DFT (r2SCAN) run on Zn2SnAs2Se [I-4m2], (101) slab finished: surface energy = 0.7 J m⁻²
r²SCAN+DMFT at 600 K, paramagnetic, with an assumed rate for phonons run on NaRuO2 [Fd-3m], double counting: following, bands: r2scan, kelvin: 600 finished: ρ (paramagnetic, DMFT, T = 600 K) = 1142 μΩ cm
r²SCANh run on TlCuSb2Te4 [R3m] finished: magnetic moment per atom = 0.0 μ_B/atom
r²SCAN+DMFT at 600 K with no U on the anions, paramagnetic, at long wavelengths run on Ni4SiO7 [P63], double counting: following, bands: r2scan, kelvin: 600, wavelength: 633 finished: long-wavelength refractive index from DMFT = 2.49